With r2SCAN+rVV10, we obtain for a C atom (in a molecule with no bond to the surface; bonded to 3 H and O; one of 3 alike) of intact adsorbed SiMe(OMe)3 on α-cristobalite SiO2(101) with 4.9 single silanols per nm² (coverage 0.61 per nm²) an interatomic distance between bonded C and H atoms of 1.09 Å, an interatomic distance between bonded C and O atoms of 1.44 Å and a height along the surface normal, measured from the adsorbate-free slab's topmost heavy atom of 1.2 Å.
With r2SCAN+rVV10, we obtain for a C atom (bonded to H, 2 C and Zr; one of 5 alike) of intact adsorbed ZrCp(NMe2)3 on pristine monoclinic ZrO2(-111) (surface concentration Γ = 0.75 nm⁻²) an interatomic distance between bonded C and H atoms of 1.08 Å, a bonded C–C distance of 1.41 Å, an interatomic distance between bonded C and Zr atoms of 2.63 Å and a height along the surface normal, measured from the adsorbate-free slab's topmost heavy atom of 4.1 Å.